First-principles data

Ca10Pt7Ge3 (P63/mcm) was studied in DFT-r2SCAN, where its states at the Fermi level per eV per atom of its element (Ca 3d) equals 0.11, its states at the Fermi level per eV per atom of its element (Pt 5d) equals 0.084, its states at the Fermi level per eV per atom of its element (Ge 4s) equals 0.010 and its states at the Fermi level per eV per atom of its element (Ge 4p) equals 0.28.
ScMnAl₅ (P4/mmm) was studied in DFT-r2SCAN, where its states at the Fermi level per eV per atom of its element (Sc 3d) equals 0.48, its states at the Fermi level per eV per atom of its element (Mn 3d) equals 0.94 and its states at the Fermi level per eV per atom of its element (Al 3p) equals 0.23.
Mg₄GaSn₃ (Pmm2) was studied in DFT-r2SCAN, where its states at the Fermi level per eV per atom of its element (Ga 4s) equals 0.096, its states at the Fermi level per eV per atom of its element (Ga 4p) equals 0.38, its states at the Fermi level per eV per atom of its element (Sn 5s) equals 0.071 and its states at the Fermi level per eV per atom of its element (Sn 5p) equals 0.43.
Ca₈Ga₂Al (C2/m) was studied in DFT-r2SCAN, where its states at the Fermi level per eV per atom of its element (Ca 3d) equals 0.25, its states at the Fermi level per eV per atom of its element (Ga 4s) equals 0.004, its states at the Fermi level per eV per atom of its element (Ga 4p) equals 0.13 and its states at the Fermi level per eV per atom of its element (Al 3p) equals 0.13.
YSc₅Mg₄ (P4/mmm) was studied in DFT-r2SCAN, where its states at the Fermi level per eV per atom of its element (Y 4d) equals 1.05 and its states at the Fermi level per eV per atom of its element (Sc 3d) equals 1.28.
Ni₃Au₂Ga₈ (Cmmm) was studied in DFT-r2SCAN, where its states at the Fermi level per eV per atom of its element (Ni 3d) equals 0.46, its states at the Fermi level per eV per atom of its element (Au 5d) equals 0.074, its states at the Fermi level per eV per atom of its element (Ga 4s) equals 0.067 and its states at the Fermi level per eV per atom of its element (Ga 4p) equals 0.25.
Within DFT-r2SCAN, Ca₆IrZn (Amm2) is found to have a states at the Fermi level per eV per atom of its element (Ca 3d) of 0.49, a states at the Fermi level per eV per atom of its element (Ir 5d) of 0.19 and a states at the Fermi level per eV per atom of its element (Zn 3d) of 0.006.
Within DFT-r2SCAN, Ca₃Ni₆Sb₄As₂ (Immm) is found to have a states at the Fermi level per eV per atom of its element (Ca 3d) of 0.28, a states at the Fermi level per eV per atom of its element (Ni 3d) of 0.62, a states at the Fermi level per eV per atom of its element (Sb 5s) of 0.042, a states at the Fermi level per eV per atom of its element (Sb 5p) of 0.34, a states at the Fermi level per eV per atom of its element (As 4s) of 0.030 and a states at the Fermi level per eV per atom of its element (As 4p) of 0.29.
Ca2Pt4InSn3 (P-4m2) was studied in DFT-r2SCAN, where its states at the Fermi level per eV per atom of its element (Ca 3d) equals 0.39, its states at the Fermi level per eV per atom of its element (Pt 5d) equals 0.31, its states at the Fermi level per eV per atom of its element (In 5s) equals 0.053, its states at the Fermi level per eV per atom of its element (In 5p) equals 0.47, its states at the Fermi level per eV per atom of its element (Sn 5s) equals 0.051 and its states at the Fermi level per eV per atom of its element (Sn 5p) equals 0.48.
Fe₄NiPd₃ (C2/m) was studied in DFT-r2SCAN, where its states at the Fermi level per eV per atom of its element (Fe 3d) equals 0.55, its states at the Fermi level per eV per atom of its element (Ni 3d) equals 0.95 and its states at the Fermi level per eV per atom of its element (Pd 4d) equals 0.39.
B2 ZrRh was studied in DFT-r2SCAN, where its states at the Fermi level per eV per atom of its element (Zr 4d) equals 0.89 and its states at the Fermi level per eV per atom of its element (Rh 4d) equals 0.71.
Within r²SCAN+rVV10, SrScBi₃ (Pbcm) is found to have a states at the Fermi level per eV per atom of its element (Sr 4d) of 0.30, a states at the Fermi level per eV per atom of its element (Sc 3d) of 0.56, a states at the Fermi level per eV per atom of its element (Bi 6s) of 0.022 and a states at the Fermi level per eV per atom of its element (Bi 6p) of 0.38.
Ca₂Ni₇ (R-3m) was studied in DFT-r2SCAN, where its states at the Fermi level per eV per atom of its element (Ca 3d) equals 0.14 and its states at the Fermi level per eV per atom of its element (Ni 3d) equals 0.74.
Within r²SCAN+U, Ni₂V₈O₁₅ (C2/c) is found to have a states at the Fermi level per eV per atom of its element (Ni 3d) of 0.024, a states at the Fermi level per eV per atom of its element (V 3d) of 0.32 and a states at the Fermi level per eV per atom of its element (O 2p) of 0.046.
Within DFT-r2SCAN, RhIrGe2 (Pmn21) is found to have a states at the Fermi level per eV per atom of its element (Rh 4d) of 0.54, a states at the Fermi level per eV per atom of its element (Ir 5d) of 0.56, a states at the Fermi level per eV per atom of its element (Ge 4s) of 0.056 and a states at the Fermi level per eV per atom of its element (Ge 4p) of 0.31.
FePt₄Au (P4/mmm) was studied in DFT-r2SCAN, where its states at the Fermi level per eV per atom of its element (Fe 3d) equals 0.78, its states at the Fermi level per eV per atom of its element (Pt 5d) equals 0.52 and its states at the Fermi level per eV per atom of its element (Au 5d) equals 0.16.
Within DFT-r2SCAN, Cu₂NiAlS₄ (C2) is found to have a states at the Fermi level per eV per atom of its element (Cu 3d) of 0.45, a states at the Fermi level per eV per atom of its element (Ni 3d) of 0.62, a states at the Fermi level per eV per atom of its element (Al 3p) of 0.038 and a states at the Fermi level per eV per atom of its element (S 3p) of 0.37.
ZrPtAl₂ (Pnma) was studied in DFT-r2SCAN, where its states at the Fermi level per eV per atom of its element (Zr 4d) equals 0.34, its states at the Fermi level per eV per atom of its element (Pt 5d) equals 0.058 and its states at the Fermi level per eV per atom of its element (Al 3p) equals 0.059.
Within DFT-r2SCAN, FeCo₇ (P4/mmm) is found to have a states at the Fermi level per eV per atom of its element (Fe 3d) of 0.51 and a states at the Fermi level per eV per atom of its element (Co 3d) of 0.60.
LaCuGaGe₂ (I-4m2) was studied in DFT-r2SCAN, where its states at the Fermi level per eV per atom of its element (Ge 4p) equals 0.34.
Ca₈N (Fm-3m) was studied in DFT-r2SCAN, where its states at the Fermi level per eV per atom of its element (Ca 3d) equals 0.56 and its states at the Fermi level per eV per atom of its element (N 2p) equals 0.11.
Within r²SCAN+rVV10, Ba₈Bi₃Sb₂ (Cmmm) is found to have a states at the Fermi level per eV per atom of its element (Ba 5d) of 0.24, a states at the Fermi level per eV per atom of its element (Bi 6s) of 0.024, a states at the Fermi level per eV per atom of its element (Bi 6p) of 0.077, a states at the Fermi level per eV per atom of its element (Sb 5s) of 0.007 and a states at the Fermi level per eV per atom of its element (Sb 5p) of 0.068.
La₆CoSn₂ (Fm-3m) was studied in DFT-r2SCAN, where its states at the Fermi level per eV per atom of its element (La 5d) equals 0.69, its states at the Fermi level per eV per atom of its element (La 4f) equals 0.089, its states at the Fermi level per eV per atom of its element (Co 3d) equals 0.31, its states at the Fermi level per eV per atom of its element (Sn 5s) equals 0.004 and its states at the Fermi level per eV per atom of its element (Sn 5p) equals 0.10.
ordered Zr₀.₅Ti₁.₅Mo (P4/mmm) was studied in DFT-r2SCAN, where its states at the Fermi level per eV per atom of its element (Zr 4d) equals 1.64, its states at the Fermi level per eV per atom of its element (Ti 3d) equals 1.36 and its states at the Fermi level per eV per atom of its element (Mo 4d) equals 1.21.